First-principles data

RPBE run on P substituting for Co at the coincidence interface of B20 CoSi(001) with O-terminated α-quartz SiO2(0001), one solute atom per 1.54 nm², matched at 8:7 surface cells, rotated by 0°, SiO2 strained by 2.9% and 1.8% (remark: not checked against measurements; an idealized interface, with no sites tried inside the SiO2; the partner has distorted; the host has moments that may be an artifact; the interface was relaxed in a higher electronic state; the solute relaxes over 1 Å off that site) finished: solute binding energy at the most stable site relative to a substitutional site in bulk CoSi, negative if bound = -4.54 eV
DFT (r2SCAN) run on P occupying Si sites at the coincidence-lattice interface of B20-structured CoSi(001) against Ti-terminated TiN(111), substituting on the most compressed Si site, one solute atom per 1.15 nm², matched at 6:15 surface cells, rotated by 0°, TiN strained by 1.5% and -2.4% (remark: not checked against measurements; an idealized interface, with no sites tried inside the TiN; the host has moments that may be an artifact; the interface was relaxed in a higher electronic state) finished: energy of the segregated solute minus that of the solute on a substitutional site in bulk CoSi = -0.19 eV
DFT (r2SCAN) run on S substituting for Co at the coincidence interface of B20 CoSi(001) with Ta-terminated WC-type TaN(0001), substituting for Co 0.8 Å from the interface plane, one solute atom per 1.54 nm², matched at 8:21 surface cells, rotated by 0°, TaN strained by -0.5% and -1.5% (remark: not checked against measurements; an idealized interface, with no sites tried inside the TaN; the host has moments that may be an artifact; the interface was relaxed in a higher electronic state; the solute relaxes over 1 Å off that site) finished: energy of the segregated solute minus that of the solute on a substitutional site in bulk CoSi = -2.99 eV
RPBE+D4 run on Cl substituting for Co at the coincidence interface of B20 CoSi(001) with two sheets of graphene, one solute atom per 0.77 nm², matched at 4:15 surface cells, rotated by 15°, graphene strained by 0.8% and -3% (remark: not checked against measurements; an idealized interface, with no sites tried inside the graphene; the interface was relaxed in a higher electronic state; the solute relaxes over 1 Å off that site) finished: solute binding energy at the most stable site relative to a substitutional site in bulk CoSi, negative if bound = -5.92 eV
DFT (r2SCAN) run on Co substituting for Si at the coincidence interface of B20 CoSi(001) with Ti(0001), substituting on the most compressed Si site, one antisite atom per 1.15 nm², matched at 6:15 surface cells, rotated by 0°, Ti strained by 3.4% and -0.5% (remark: not checked against measurements; an idealized interface, with no sites tried inside the Ti; the partner has distorted; a lower structure may exist; the host has moments that may be an artifact; the interface was relaxed in a higher electronic state) finished: energy of the segregated solute minus that of the solute on a substitutional site in bulk CoSi = -0.21 eV
DFT (r2SCAN) run on Co substituting for Si at the coincidence interface of B20 CoSi(001) with Ru(0001), substituting for Si 1.5 Å from the interface plane, one antisite atom per 0.96 nm², matched at 5:15 surface cells, rotated by 11.6°, Ru strained by 2.5% and -1.4% (remark: not checked against measurements; an idealized interface, with no sites tried inside the Ru; the host has moments that may be an artifact; the interface was relaxed in a higher electronic state) finished: energy of the segregated solute minus that of the solute on a substitutional site in bulk CoSi = -0.60 eV
DFT (r2SCAN) run on Si substituting for Co at the coincidence interface of B20 CoSi(001) with bcc Ta(110), one antisite atom per 1.15 nm², matched at 6:15 surface cells, rotated by 1°, Ta strained by 2.7% and -3.2% (remark: not checked against measurements; an idealized interface, with no sites tried inside the Ta; the host has moments that may be an artifact; the interface was relaxed in a higher electronic state) finished: solute binding energy at the most stable site relative to a substitutional site in bulk CoSi, negative if bound = -2.36 eV